Computed values

r²SCAN gives Ta [Im-3m] (fully relaxed (110)[1-10] shear deformation) an ε_⊥ (normal to the slip plane) at shear strain γ = 11.2% of -0.1 %, an ε_⊥ (normal to the slip plane) at shear strain γ = 11.8% of -0.4 % and an ε_⊥ (normal to the slip plane) at shear strain γ = 14% of -0.7 %.

r²SCAN gives an ordered alloy with Cd substituting for 1 of 8 Al atoms in AlN [P63mc] (wurtzite phase, neutral Al7CdN8 cell with P3m1 symmetry, sheared on the (10-10) plane in the [-12-10] direction, all other stresses relaxed to zero) an ε_⊥ (normal to the slip plane) at shear strain γ = 1.4% of 0.0 %, an ε_⊥ (normal to the slip plane) at shear strain γ = 3.5% of 0.1 %, an ε_⊥ (normal to the slip plane) at shear strain γ = 7% of 0.5 %, an ε_⊥ (normal to the slip plane) at shear strain γ = 10.5% of 0.9 %, an ε_⊥ (normal to the slip plane) at shear strain γ = 14% of 1.5 % and an ε_⊥ (normal to the slip plane) at shear strain γ = 17.5% of 2.0 %.

r²SCAN predicts that InP [F-43m] (under equibiaxial tensile strain in the (100) plane, relaxed along the normal) has a strain along the plane normal under 0.8% biaxial strain of -0.9 %, a strain along the plane normal under 2% biaxial strain of -2.2 %, a strain along the plane normal under 4% biaxial strain of -4.6 %, a strain along the plane normal under 6% biaxial strain of -6.9 %, a strain along the plane normal under 8% biaxial strain of -9.5 % and a strain along the plane normal under 10% biaxial strain of -12.1 %.

r²SCAN predicts that Si [Fd-3m] (in shear on (110) along [1-10], other stresses relaxed) has an ε_⊥ (normal to the slip plane) at shear strain γ = 1.4% of 0.0 %, an ε_⊥ (normal to the slip plane) at shear strain γ = 3.5% of -0.1 %, an ε_⊥ (normal to the slip plane) at shear strain γ = 7% of -0.2 %, an ε_⊥ (normal to the slip plane) at shear strain γ = 10.5% of -0.5 %, an ε_⊥ (normal to the slip plane) at shear strain γ = 14% of -0.9 % and an ε_⊥ (normal to the slip plane) at shear strain γ = 17.5% of -1.5 %.